Relaxed structures from a DFT study of these cases:
- an O vacancy with added H and F near the interface of Al2O3 on GaN(0001)
- an O vacancy near the interface of Al2O3 on GaN(0001)

They can include metastable forms and reference structures, such as a clean host or a free molecule. Learned potentials proposed many of the starting structures, and made any amorphous part.

A periodic cell (Al52FGa75H5N75O78), relaxed in r2SCAN:
286
Lattice="11.4785 0 0 -0.4415 11.47 0 -0.3313 -0.3754 23.6772" pbc="T T T"
N 7.858 5.5 0.036
N 0.788 10.092 0.032
N 8.737 2.46 0.107
N 2.523 4.006 0.091
N 10.952 4.791 0.124
N 6.961 8.554 0.146
N 6.538 0.174 0.227
N 0.336 1.69 0.187
N 4.748 6.265 0.163
N 1.685 7.064 0.246
N 3.902 9.369 0.188
N 10.043 7.833 0.283
N 9.149 10.886 0.282
Ga 5.16 1.486 0.674
Ga 2.158 2.194 0.709
Ga 7.354 3.74 0.674
Ga 2.542 10.629 0.743
Ga 8.3 0.735 0.848
Ga 10.474 3.012 0.764
Ga 4.313 4.471 0.754
Ga 1.222 5.247 0.805
Ga 9.574 6.006 0.803
Ga 6.553 6.752 0.771
Ga 3.483 7.574 0.815
Ga 0.342 8.358 0.826
Ga 5.669 9.829 0.823
Ga 10.963 11.34 0.792
Ga 8.682 9.081 0.883
N 5.194 1.447 2.662
N 2.122 2.206 2.675
N 10.513 2.976 2.716
N 7.403 3.732 2.672
N 4.316 4.493 2.714
N 1.237 5.268 2.744
N 6.537 6.788 2.729
N 2.548 10.626 2.706
N 10.963 11.378 2.732
N 8.297 0.695 2.774
N 9.62 6.017 2.751
N 3.446 7.564 2.751
N 0.364 8.333 2.761
N 8.732 9.091 2.803
N 5.657 9.857 2.758
Ga 3.442 0.939 3.343
Ga 5.649 3.22 3.335
Ga 6.516 0.188 3.362
Ga 0.364 1.7 3.355
Ga 8.738 2.49 3.364
Ga 2.559 3.981 3.364
Ga 10.953 4.753 3.386
Ga 7.848 5.502 3.36
Ga 4.771 6.275 3.36
Ga 1.683 7.048 3.395
Ga 10.07 7.805 3.386
Ga 6.966 8.568 3.401
Ga 3.877 9.358 3.368
Ga 0.804 10.114 3.397
Ga 9.191 10.885 3.389
N 6.535 0.183 5.309
N 3.442 0.94 5.301
N 0.37 1.694 5.311
N 8.761 2.474 5.319
N 5.659 3.228 5.296
N 2.561 3.988 5.322
N 10.966 4.752 5.338
N 7.865 5.517 5.312
N 4.775 6.29 5.312
N 1.684 7.045 5.342
N 10.084 7.807 5.333
N 6.986 8.583 5.342
N 3.882 9.356 5.318
N 0.802 10.106 5.34
N 9.209 10.879 5.334
Ga 8.312 0.68 5.941
Ga 5.205 1.45 5.947
Ga 7.425 3.737 5.949
Ga 4.334 4.504 5.941
Ga 5.652 9.867 5.945
Ga -0.065 -0.081 5.987
Ga 2.125 2.207 5.976
Ga 10.534 2.964 5.971
Ga 1.248 5.264 5.995
Ga 9.631 6.025 5.96
Ga 6.545 6.793 5.954
Ga 3.452 7.567 5.958
Ga 0.365 8.322 5.987
Ga 8.767 9.09 5.964
Ga 2.563 10.632 5.97
N -0.041 -0.089 7.944
N 8.331 0.664 7.885
N 5.203 1.45 7.894
N 2.128 2.211 7.936
N 10.558 2.952 7.928
N 7.442 3.735 7.899
N 4.342 4.518 7.888
N 9.635 6.022 7.908
N 6.56 6.808 7.9
N 3.455 7.575 7.906
N 0.374 8.317 7.939
N 8.796 9.088 7.911
N 5.66 9.874 7.886
N 2.557 10.635 7.918
N 1.252 5.267 7.966
Ga 6.554 0.192 8.517
Ga 8.777 2.443 8.51
Ga 5.66 3.235 8.511
Ga 7.873 5.526 8.546
Ga 4.788 6.306 8.525
Ga 7.007 8.614 8.498
Ga 3.89 9.369 8.533
Ga 3.446 0.937 8.579
Ga 0.388 1.674 8.629
Ga 2.602 3.985 8.571
Ga 10.938 4.752 8.571
Ga 1.706 7.066 8.589
Ga 10.095 7.787 8.58
Ga 0.819 10.086 8.612
Ga 9.227 10.877 8.559
N 8.797 2.433 10.439
N 5.671 3.244 10.442
N 7.029 8.661 10.426
N 6.559 0.226 10.451
N 3.429 0.945 10.542
N 2.642 3.985 10.534
N 10.912 4.747 10.532
N 7.851 5.525 10.512
N 4.809 6.337 10.46
N 10.099 7.752 10.538
N 3.887 9.401 10.46
N 9.262 10.88 10.502
N 0.398 1.644 10.639
N 1.728 7.059 10.564
N 0.833 10.03 10.58
Ga 7.456 3.7 10.997
Ga 1.273 5.24 11.04
Ga 5.674 9.917 11.034
Ga 5.216 1.47 11.088
Ga 10.518 2.936 11.112
Ga 6.554 6.87 11.051
Ga 8.805 9.111 11.074
Ga 8.332 0.66 11.155
Ga 2.163 2.238 11.24
Ga 4.424 4.569 11.153
Ga 3.521 7.609 11.163
Ga 2.569 10.627 11.203
Ga 9.574 6.014 11.267
Ga 0.365 8.248 11.252
Ga -0.481 11.281 11.287
F 3.162 5.897 12.587
H 8.402 0.582 12.689
H 3.88 8.029 12.713
O 7.504 3.223 12.809
O 0.856 5.044 12.826
O 6.56 7.42 12.808
O 5.077 1.613 12.939
O 9.07 8.975 12.913
O 5.413 10.036 12.858
O 5.06 4.524 12.962
O 1.902 2.563 13.109
O 10.438 2.931 13.073
O 9.009 6.134 13.118
O -0.245 10.741 13.093
O 2.575 10.908 13.093
O 0.224 7.891 13.18
Al 5.881 3.077 13.565
Al 8.132 7.682 13.645
Al 0.458 3.614 13.802
Al 5.311 8.419 13.799
Al 4.251 11.024 13.833
Al 8.841 2.83 13.883
Al 0.801 6.389 13.949
Al 3.985 5.553 14.109
Al 10.564 9.23 14.051
Al 1.138 11.19 14.295
Al 2.719 2.533 14.7
O 8.64 1.311 14.797
O -0.354 5.274 14.876
Al 9.288 5.729 14.903
O 2.33 6.213 14.855
O 4.989 6.829 14.873
O 6.921 8.607 14.856
O 4.213 9.448 14.892
O 5.534 0.419 15.104
O 3.857 3.924 15.062
O 9.587 7.613 15.104
O 0.382 0.803 15.185
O 6.55 2.944 15.224
O 8.932 3.99 15.164
O 0.701 9.696 15.241
O 9.407 10.216 15.22
O 3.018 0.87 15.255
Al 10.119 0.46 15.409
O 1.205 3.195 15.429
Al 7.014 1.151 15.648
O 7.453 5.905 15.602
Al 7.922 9.614 15.966
Al 6.412 7.267 16.056
Al 7.414 4.199 16.273
Al 4.478 0.847 16.519
Al 2.294 6.508 16.584
Al 3.999 9.162 16.582
O 7.254 11.086 16.603
Al 0.542 1.951 16.675
Al -0.245 5.03 16.659
Al 4.292 4.052 16.79
O 2.494 8.246 16.84
O 10.283 1.358 16.907
Al 0.937 9.201 16.905
O 9.636 5.812 16.966
Al 9.581 7.604 17.029
O 0.656 6.418 17.088
O 7.915 8.239 17.086
O 3.794 2.422 17.248
O 6.128 1.446 17.255
O 5.233 7.999 17.268
O 5.893 4.565 17.376
O 10.735 8.917 17.425
O 3.931 10.739 17.438
O -0.151 3.507 17.542
O 3.194 5.285 17.488
O 8.449 3.794 17.765
Al 7.134 0.374 18.12
O 1.488 1.405 18.121
Al 9.55 2.466 18.053
O 1.536 9.893 18.495
Al 9.018 5.354 18.694
O 8.463 1.209 18.806
Al 3.268 2.336 18.953
O 9.677 7.237 18.997
Al 5.041 7.676 19.017
Al 10.24 9.3 19.12
Al 1.504 0.001 19.234
Al 5.871 4.65 19.224
O 2.095 3.687 19.334
O 8.651 10.125 19.342
Al 4.054 10.647 19.34
O 5.871 10.781 19.25
O -0.655 11.019 19.325
Al 0.272 3.473 19.418
Al 2.904 5.333 19.409
O 3.722 8.808 19.407
O 10.545 2.187 19.547
O 10.665 4.96 19.458
O 4.635 6.021 19.456
O 1.67 6.654 19.516
O 3.381 0.622 19.582
Al 9.836 0.498 19.694
O 4.774 3.282 19.66
O 7.517 5.205 19.713
Al 1.922 8.457 19.657
Al -0.208 6.669 19.792
O 6.465 8.086 19.904
Al 7.086 9.674 19.854
O 0.097 8.51 20.068
O 1.562 -0.256 21.146
O 6.716 2.09 21.339
O 0.525 3.635 21.322
O 3.034 5.124 21.316
O 3.954 10.627 21.312
O 9.297 0.619 21.425
O 5.795 4.767 21.526
O 10.773 6.325 21.548
O 2.023 8.675 21.473
O 3.39 2.289 21.556
Al 5.223 2.939 21.56
O 8.951 3.858 21.585
O 7.222 9.746 21.623
Al 3.155 0.464 21.684
Al 7.593 5.13 21.657
O 8.007 6.922 21.716
O 4.816 7.65 21.749
O 10.009 9.265 21.731
Al 0.458 9.604 21.764
Al 8.333 2.132 21.895
Al 2.221 3.641 21.888
Al 10.593 4.532 21.921
Al 6.613 8.063 21.883
Al 4.47 5.9 21.975
Al 3.652 9.011 22.011
Al 9.618 7.526 22.134
Al 8.741 10.469 22.144
H -0.012 1.294 22.843
H 6.242 -0.228 22.883
H 1.349 6.712 22.903
N 5.256 2.867 23.648
N 3.091 0.513 23.654

A periodic cell (Al52FGa75H5N75O78), relaxed in r2SCAN:
286
Lattice="11.4785 0 0 -0.4415 11.47 0 -0.3313 -0.3754 23.6772" pbc="T T T"
N 7.853 5.496 0.039
N 0.792 10.089 0.037
N 8.733 2.458 0.116
N 2.52 4.006 0.076
N 10.949 4.784 0.127
N 6.532 0.171 0.237
N 0.33 1.688 0.195
N 4.744 6.265 0.172
N 6.956 8.555 0.155
N 3.9 9.365 0.191
N 1.678 7.062 0.254
N 10.037 7.834 0.295
N 9.148 10.894 0.284
Ga 5.153 1.485 0.677
Ga 2.154 2.195 0.703
Ga 7.345 3.738 0.681
Ga 2.541 10.628 0.75
Ga 10.467 3.008 0.775
Ga 4.308 4.465 0.752
Ga 1.22 5.241 0.804
Ga 9.568 6.003 0.805
Ga 6.55 6.749 0.778
Ga 3.476 7.572 0.823
Ga 0.336 8.358 0.834
Ga 5.662 9.828 0.835
Ga 10.961 11.336 0.8
Ga 8.292 0.733 0.857
Ga 8.677 9.087 0.888
N 5.176 1.44 2.668
N 2.104 2.199 2.675
N 10.49 2.969 2.726
N 7.385 3.727 2.681
N 4.298 4.487 2.716
N 1.219 5.26 2.746
N 6.521 6.784 2.738
N 2.533 10.619 2.715
N 10.944 11.37 2.742
N 8.276 0.69 2.784
N 9.6 6.012 2.755
N 3.429 7.56 2.76
N 0.344 8.327 2.77
N 8.711 9.089 2.811
N 5.638 9.853 2.771
Ga 3.424 0.934 3.349
Ga 5.63 3.212 3.341
Ga 6.496 0.184 3.377
Ga 0.344 1.694 3.36
Ga 8.713 2.482 3.38
Ga 2.54 3.973 3.364
Ga 10.931 4.747 3.388
Ga 7.828 5.494 3.37
Ga 4.753 6.269 3.365
Ga 1.664 7.041 3.398
Ga 10.047 7.8 3.392
Ga 6.945 8.565 3.415
Ga 3.86 9.353 3.382
Ga 0.786 10.108 3.404
Ga 9.167 10.882 3.404
N 6.501 0.176 5.328
N 3.415 0.927 5.31
N 0.333 1.684 5.317
N 8.72 2.462 5.337
N 5.629 3.216 5.302
N 2.529 3.974 5.323
N 10.926 4.741 5.34
N 7.831 5.506 5.324
N 4.746 6.282 5.32
N 1.652 7.035 5.346
N 10.047 7.798 5.342
N 3.855 9.346 5.337
N 0.771 10.096 5.348
N 6.949 8.579 5.359
N 9.167 10.873 5.351
Ga 4.304 4.49 5.937
Ga 11.375 -0.095 5.991
Ga 8.27 0.672 5.975
Ga 5.174 1.444 5.969
Ga 2.091 2.19 5.975
Ga 10.492 2.954 5.977
Ga 7.386 3.728 5.975
Ga 1.21 5.249 5.985
Ga 9.594 6.014 5.971
Ga 6.515 6.786 5.967
Ga 3.42 7.555 5.965
Ga 0.328 8.311 5.988
Ga 8.73 9.082 5.981
Ga 5.622 9.866 5.975
Ga 2.53 10.621 5.979
N -0.095 -0.115 7.943
N 8.268 0.653 7.929
N 5.161 1.45 7.921
N 2.081 2.181 7.933
N 10.497 2.937 7.933
N 7.385 3.725 7.93
N 4.301 4.502 7.879
N 9.587 6.007 7.92
N 6.523 6.801 7.913
N 3.411 7.558 7.923
N 0.325 8.3 7.942
N 8.744 9.076 7.929
N 5.617 9.881 7.926
N 2.515 10.617 7.931
N 1.197 5.244 7.95
Ga 8.719 2.436 8.548
Ga 2.559 3.967 8.542
Ga 4.757 6.276 8.516
Ga 6.959 8.605 8.533
Ga 3.85 9.358 8.541
Ga 6.489 0.203 8.594
Ga 3.411 0.919 8.587
Ga 0.325 1.652 8.61
Ga 5.601 3.235 8.566
Ga 10.887 4.732 8.576
Ga 7.826 5.514 8.577
Ga 1.646 7.034 8.564
Ga 10.043 7.774 8.59
Ga 0.769 10.069 8.614
Ga 9.174 10.864 8.583
N 4.77 6.324 10.447
N 8.725 2.429 10.479
N 5.577 3.276 10.502
N 2.581 3.95 10.473
N 10.857 4.724 10.54
N 7.8 5.513 10.544
N 10.045 7.737 10.543
N 6.968 8.655 10.461
N 3.835 9.364 10.492
N 9.198 10.867 10.525
N 6.448 0.26 10.561
N 3.386 0.905 10.552
N 0.314 1.607 10.598
N 1.662 7.008 10.562
N 0.781 10.002 10.579
Ga 1.22 5.177 11.018
Ga 3.446 7.565 10.974
Ga 2.085 2.202 11.127
Ga 10.464 2.912 11.127
Ga 7.373 3.698 11.065
Ga 6.503 6.845 11.11
Ga 8.752 9.096 11.103
Ga 5.619 9.912 11.094
Ga 8.269 0.656 11.204
Ga 5.089 1.552 11.21
Ga 2.513 10.594 11.21
Ga 4.316 4.618 11.275
Ga 9.53 5.999 11.281
Ga 0.308 8.222 11.258
Ga -0.534 11.254 11.297
H 3.2 5.353 12.519
H 8.363 0.518 12.731
O 0.922 4.986 12.823
O 6.578 7.449 12.843
O 7.439 3.142 12.855
O 5.389 4.878 12.93
F 3.894 7.641 12.88
O 9.07 8.961 12.933
O 5.3 9.979 12.905
O 4.644 2.132 13.041
O 1.862 2.417 12.963
O 10.459 2.918 13.086
O 9.025 6.124 13.141
O -0.257 10.702 13.098
O 2.549 10.793 13.092
O 0.212 7.837 13.155
Al 5.82 3.345 13.704
Al 8.145 7.668 13.679
Al 0.582 3.497 13.761
Al 8.845 2.843 13.894
Al 0.829 6.35 13.923
Al 5.336 8.385 13.874
Al 4.083 5.678 13.971
Al 4.136 10.877 13.99
Al 10.567 9.188 14.078
Al 3.057 2.401 14.303
Al 1.13 11.102 14.299
O 2.431 6.248 14.711
O 8.7 1.315 14.798
O 4.09 3.934 14.893
O -0.284 5.275 14.894
Al 9.359 5.731 14.919
O 6.954 8.615 14.886
O 5.606 0.466 14.967
O 5.042 6.834 15.002
O 4.256 9.409 15.003
O 3.17 0.752 15.134
O 9.612 7.634 15.112
O 0.481 0.758 15.201
O 8.957 4.015 15.158
O 0.704 9.579 15.225
O 9.452 10.248 15.238
O 6.617 2.975 15.267
O 1.497 3.105 15.27
Al 10.207 0.496 15.407
Al 7.068 1.161 15.601
O 7.53 5.944 15.657
Al 7.97 9.63 15.96
Al 6.467 7.287 16.123
Al 7.46 4.23 16.285
Al 2.45 6.562 16.442
Al 4.55 0.865 16.467
Al 0.727 2.047 16.586
O 7.269 11.083 16.58
Al 4.326 4.062 16.678
Al -0.114 5.194 16.674
Al 4.089 9.19 16.699
O 10.403 1.55 16.808
O 0.744 6.709 16.846
O 2.633 8.249 16.855
Al 0.942 8.961 16.871
O 9.734 5.846 16.984
Al 9.583 7.625 17.047
O 7.941 8.274 17.113
O 6.174 1.438 17.208
O 3.853 2.433 17.177
O 5.322 8.039 17.348
O 5.91 4.575 17.356
O 3.188 5.271 17.393
O 10.717 8.93 17.436
O 0.16 3.662 17.471
O 4.007 10.794 17.463
O 8.508 3.832 17.763
Al 9.548 2.463 18.009
Al 7.157 0.361 18.089
O 1.589 1.424 18.085
O 1.534 9.832 18.448
O 8.519 1.187 18.738
Al 9.055 5.374 18.707
Al 3.288 2.323 18.875
O 9.679 7.229 19.025
Al 5.069 7.682 19.068
Al 10.284 9.35 19.115
Al 1.561 -0.02 19.164
Al 5.88 4.639 19.191
O 2.163 3.689 19.347
O 5.924 10.799 19.268
O -0.613 11.069 19.277
Al 0.335 3.511 19.354
O 10.715 4.982 19.429
Al 2.915 5.345 19.369
O 4.636 6.016 19.415
O 3.752 8.834 19.416
O 8.697 10.148 19.384
Al 4.109 10.675 19.373
O 10.586 2.238 19.456
O 1.651 6.657 19.452
O 3.41 0.62 19.581
O 4.81 3.257 19.64
Al 1.94 8.463 19.642
Al 9.886 0.537 19.686
O 7.526 5.204 19.705
Al -0.213 6.69 19.834
O 6.498 8.096 19.94
Al 7.129 9.681 19.871
O 0.104 8.525 20.086
O 1.589 -0.279 21.119
O 6.731 2.088 21.337
O 0.539 3.642 21.295
O 3.034 5.152 21.302
O 3.977 10.633 21.328
O 9.337 0.652 21.413
Al 5.23 2.935 21.535
O 5.792 4.769 21.524
O 2.041 8.654 21.465
O 3.411 2.292 21.568
O 8.961 3.861 21.578
O 10.774 6.321 21.565
O 7.243 9.76 21.641
Al 3.161 0.469 21.678
Al 7.592 5.131 21.651
O 8.013 6.921 21.73
O 4.824 7.646 21.742
O 10.025 9.272 21.751
Al 0.479 9.599 21.765
Al 8.341 2.142 21.909
Al 2.237 3.648 21.859
Al 10.608 4.519 21.923
Al 6.625 8.072 21.896
Al 4.47 5.898 21.988
Al 3.662 9.011 22.014
Al 9.619 7.534 22.147
Al 8.764 10.49 22.141
H 6.237 -0.235 22.893
H -0.024 1.293 22.851
H 1.347 6.711 22.911
N 3.085 0.51 23.654
N 5.257 2.864 23.652

A periodic cell (Al52FGa75H5N75O78, charge +2), relaxed in r2SCAN:
286
Lattice="11.4785 0 0 -0.4415 11.47 0 -0.3313 -0.3754 23.6772" pbc="T T T"
N 7.859 5.499 0.039
N 0.797 10.095 0.041
N 8.738 2.46 0.113
N 2.524 4.007 0.096
N 10.956 4.789 0.135
N 6.539 0.175 0.239
N 0.337 1.691 0.199
N 4.751 6.267 0.169
N 6.962 8.556 0.156
N 3.905 9.368 0.196
N 1.686 7.064 0.257
N 10.049 7.835 0.285
N 9.158 10.892 0.288
Ga 5.162 1.488 0.681
Ga 2.159 2.195 0.714
Ga 7.354 3.74 0.68
Ga 10.473 3.009 0.774
Ga 4.315 4.47 0.756
Ga 1.226 5.247 0.812
Ga 9.574 6.009 0.803
Ga 6.556 6.753 0.777
Ga 3.483 7.574 0.822
Ga 0.344 8.361 0.832
Ga 5.67 9.831 0.833
Ga 2.546 10.631 0.753
Ga 10.968 11.341 0.804
Ga 8.3 0.734 0.854
Ga 8.687 9.085 0.884
N 5.185 1.445 2.675
N 2.112 2.203 2.686
N 10.5 2.973 2.728
N 7.396 3.731 2.685
N 4.308 4.492 2.724
N 6.529 6.789 2.742
N 2.541 10.624 2.72
N 10.953 11.376 2.748
N 8.286 0.693 2.784
N 1.228 5.265 2.755
N 9.609 6.018 2.756
N 3.438 7.564 2.764
N 0.353 8.332 2.771
N 8.722 9.092 2.811
N 5.648 9.857 2.773
Ga 3.433 0.938 3.347
Ga 5.64 3.216 3.337
Ga 6.507 0.188 3.37
Ga 0.352 1.699 3.36
Ga 8.725 2.484 3.372
Ga 2.549 3.977 3.362
Ga 10.938 4.75 3.382
Ga 7.839 5.5 3.362
Ga 4.762 6.274 3.362
Ga 1.672 7.047 3.392
Ga 10.057 7.805 3.386
Ga 6.955 8.571 3.407
Ga 3.87 9.359 3.375
Ga 0.795 10.114 3.401
Ga 9.176 10.886 3.397
N 6.514 0.181 5.329
N 3.424 0.935 5.316
N 0.345 1.692 5.325
N 8.736 2.464 5.338
N 5.641 3.22 5.31
N 2.541 3.981 5.333
N 10.939 4.746 5.343
N 7.846 5.514 5.325
N 4.757 6.288 5.33
N 1.661 7.041 5.349
N 10.058 7.806 5.343
N 3.865 9.356 5.339
N 6.961 8.589 5.361
N 0.782 10.105 5.352
N 9.177 10.88 5.353
Ga 7.406 3.733 5.949
Ga 4.315 4.494 5.925
Ga 6.532 6.796 5.947
Ga 3.426 7.567 5.946
Ga 11.384 -0.087 5.983
Ga 8.281 0.677 5.968
Ga 5.185 1.443 5.952
Ga 2.102 2.196 5.969
Ga 10.505 2.961 5.972
Ga 1.219 5.256 5.973
Ga 9.612 6.022 5.959
Ga 0.338 8.321 5.976
Ga 8.744 9.091 5.969
Ga 5.632 9.873 5.963
Ga 2.54 10.629 5.972
N -0.085 -0.103 7.945
N 8.276 0.661 7.938
N 5.172 1.445 7.918
N 2.094 2.194 7.946
N 10.514 2.949 7.943
N 7.412 3.73 7.915
N 4.316 4.505 7.895
N 9.61 6.015 7.92
N 6.542 6.815 7.912
N 3.416 7.572 7.918
N 0.337 8.31 7.939
N 8.76 9.086 7.93
N 5.626 9.888 7.931
N 2.527 10.63 7.936
N 1.21 5.253 7.959
Ga 8.74 2.441 8.536
Ga 5.642 3.219 8.497
Ga 2.557 3.976 8.519
Ga 7.851 5.518 8.537
Ga 4.767 6.302 8.453
Ga 1.651 7.047 8.546
Ga 6.978 8.627 8.506
Ga 3.857 9.369 8.525
Ga 6.5 0.205 8.59
Ga 3.421 0.929 8.584
Ga 0.338 1.659 8.606
Ga 10.902 4.741 8.576
Ga 10.058 7.784 8.577
Ga 0.779 10.08 8.599
Ga 9.187 10.875 8.574
N 4.78 6.332 10.425
N 8.745 2.439 10.484
N 5.64 3.246 10.463
N 2.599 3.981 10.508
N 7.817 5.525 10.514
N 10.062 7.745 10.54
N 6.984 8.682 10.462
N 3.842 9.362 10.498
N 9.203 10.88 10.527
N 6.449 0.259 10.584
N 3.396 0.923 10.564
N 0.333 1.621 10.602
N 10.882 4.736 10.569
N 1.672 7.019 10.562
N 0.792 10.012 10.568
Ga 4.372 4.553 10.95
Ga 3.444 7.574 10.947
Ga 7.422 3.707 11.034
Ga 1.216 5.21 11.029
Ga 6.548 6.897 10.983
Ga 10.485 2.916 11.134
Ga 8.78 9.108 11.094
Ga 5.617 9.912 11.089
Ga 8.281 0.662 11.195
Ga 5.095 1.55 11.221
Ga 2.092 2.204 11.164
Ga 2.515 10.604 11.2
Ga 9.543 6.012 11.272
Ga 0.319 8.243 11.253
Ga -0.524 11.264 11.282
H 8.341 0.61 12.729
O 6.503 7.202 12.846
O 7.359 3.324 12.877
O 1.189 5.035 12.876
H 5.776 5.78 12.908
F 3.8 7.332 12.932
O 9.017 8.91 12.922
O 5.267 9.829 12.901
O 4.591 2.253 13.016
O 1.822 2.433 12.988
O 5.1 5.007 12.955
O 10.44 2.996 13.076
O 9.024 6.08 13.132
O -0.267 10.675 13.069
O 2.558 10.793 13.086
O 0.209 7.84 13.159
Al 8.127 7.593 13.674
Al 5.748 3.376 13.758
Al 0.563 3.565 13.798
Al 8.805 2.87 13.87
Al 5.331 8.308 13.921
Al 0.805 6.377 13.965
Al 4.129 10.769 13.987
Al 10.543 9.176 14.063
Al 3.962 5.76 14.275
Al 1.109 11.138 14.269
Al 2.985 2.407 14.351
O 8.659 1.324 14.755
O -0.289 5.203 14.842
O 6.959 8.56 14.839
O 5.559 0.443 14.898
O 4.082 3.996 14.936
Al 9.335 5.704 14.931
O 2.363 6.279 14.853
O 4.222 9.325 15.02
O 0.426 0.801 15.117
O 3.107 0.768 15.149
O 5.072 6.829 15.072
O 9.647 7.605 15.092
O 8.952 3.982 15.177
O 0.712 9.647 15.225
O 9.436 10.231 15.189
O 6.577 2.974 15.271
O 1.483 3.124 15.306
Al 10.162 0.484 15.365
Al 7.031 1.123 15.566
O 7.496 5.912 15.582
Al 7.973 9.599 15.929
Al 6.518 7.279 16.187
Al 7.461 4.207 16.31
Al 4.511 0.838 16.453
O 7.245 11.048 16.527
Al 0.685 1.983 16.582
Al 2.306 6.53 16.624
Al -0.21 5.055 16.66
Al 4.038 9.134 16.736
O 10.373 1.418 16.824
Al 4.348 4.052 16.753
O 9.662 5.799 16.921
O 2.521 8.243 16.897
Al 0.947 9.189 16.906
O 0.633 6.512 16.974
Al 9.643 7.592 17.051
O 7.964 8.224 17.062
O 6.148 1.388 17.16
O 3.847 2.419 17.169
O 5.933 4.586 17.382
O 3.21 5.264 17.432
O 5.313 8.021 17.363
O 10.736 8.951 17.422
O 3.969 10.768 17.432
O 0.01 3.528 17.461
O 8.505 3.794 17.77
Al 9.588 2.443 17.995
Al 7.16 0.341 18.057
O 1.572 1.399 18.067
O 1.545 9.902 18.482
O 8.507 1.177 18.714
Al 9.05 5.346 18.702
Al 3.28 2.324 18.876
O 9.698 7.204 18.959
Al 5.067 7.683 19.099
Al 10.277 9.346 19.119
Al 1.54 0.016 19.218
Al 5.886 4.65 19.241
O 5.906 10.796 19.24
O 2.131 3.68 19.312
O 8.676 10.13 19.343
O -0.626 11.056 19.311
Al 0.315 3.48 19.379
O 10.727 4.966 19.378
Al 2.928 5.318 19.414
O 4.641 6.019 19.445
O 3.742 8.839 19.386
Al 4.091 10.681 19.367
O 10.574 2.205 19.483
O 1.691 6.655 19.456
O 3.406 0.636 19.58
O 4.78 3.277 19.626
Al 1.938 8.466 19.642
Al 9.856 0.519 19.682
O 7.54 5.207 19.708
Al -0.191 6.668 19.786
O 6.506 8.104 19.941
Al 7.113 9.699 19.88
O 0.108 8.504 20.049
O 1.585 -0.254 21.139
O 6.728 2.1 21.327
O 0.54 3.64 21.3
O 3.039 5.129 21.313
O 3.972 10.633 21.318
O 9.313 0.638 21.407
O 5.8 4.769 21.506
O 10.771 6.309 21.525
O 2.036 8.673 21.459
O 3.412 2.296 21.575
Al 5.227 2.935 21.553
O 8.969 3.861 21.58
O 7.244 9.766 21.645
Al 3.168 0.475 21.695
Al 7.606 5.133 21.659
O 8.021 6.925 21.726
O 4.821 7.653 21.732
O 10.034 9.273 21.729
Al 0.479 9.614 21.774
Al 8.339 2.14 21.902
Al 2.232 3.639 21.891
Al 10.611 4.519 21.938
Al 6.633 8.075 21.898
Al 4.476 5.9 21.983
Al 3.658 9.017 22.022
Al 9.634 7.528 22.134
Al 8.769 10.487 22.148
H 6.244 -0.23 22.895
H -0.012 1.294 22.855
H 1.353 6.71 22.913
N 3.094 0.514 23.664
N 5.263 2.869 23.655
